DFT results

Q: What does DFT-r2SCAN give for the strontium nickel silicide SrNi4Si [Pmma]?
A: The net moment is 0.0 μB/atom.

Q: What does r2SCAN+rVV10 give for BiSbSe3 [R3m]?
A: The volume is 28 Å³/atom.

Task: estimate the r2SCAN+U result for the iron oxide FeO [C2/c].
Answer: shear modulus 63 GPa and Young's modulus 167 GPa
Experiment gives FeO (wüstite, Fm-3m) a shear modulus of 47 GPa (298 K, polycrystalline average).

Task: estimate the r2SCAN+rVV10 result for InF2 [P2/m] (no spin).
Answer: volume 16 Å³/atom

Q: What does DFT-r2SCAN give for Zr2CN4 [Immm]?
A: The shear modulus is 33 GPa and the Young's modulus is 92 GPa.

Q: What does r2SCAN+U give for orthorhombic VCuLiO4?
A: The gain of a spin spiral over the lowest collinear order is 0.5 meV per magnetic atom.

Task: estimate the r2SCAN+rVV10 result for ScC3Bi4 [P3m1].
Answer: volume 23 Å³/atom

Task: estimate the r2SCAN+rVV10 result for the yttrium platinum selenide Y2PtSe4 [P21/c].
Answer: volume 24 Å³/atom

Task: estimate the DFT-r2SCAN result for the barium manganese nickel arsenide Ba3Mn2Ni4As6 [I4/mmm].
Answer: largest atomic moment 3.91 μB, magnetisation 0.00 T, size of the spin polarisation at Fermi level 0.00 % and lead of parallel spins over the best other order -446 meV per magnetic atom

Q: What does PBEsol+DMFT at 600 K with a fixed double counting, paramagnetic give for intermetallic CoRhPd2 [P-6m2] (double counting: fixed, bands: pbesol, kelvin: 600)?
A: The paramagnet's gap by DMFT is 0.0 eV, the mass enhancement by DMFT is 3.07, the electronic heat capacity coefficient γ by DMFT, per formula unit is 68.0 mJ/(mol K²), the paramagnet's largest lasting local moment along one axis by DMFT is 1.66 μB and the largest instantaneous local moment along one axis by DMFT is 1.93 μB.

Task: estimate the DFT-r2SCAN result for intermetallic HfRu5Cu2 [P3].
Answer: net moment 0.0 μB/atom

Q: What does r2SCAN+DMFT at 600 K with a fixed double counting give for intermetallic Ti3Mo [Pm-3n] (double counting: fixed, bands: r2scan, kelvin: 600)?
A: The magnetic ions' share of the states at the poorer edge of the gap by DMFT, taken as 0 if there is no gap or a wide band sets it is 0.00 %.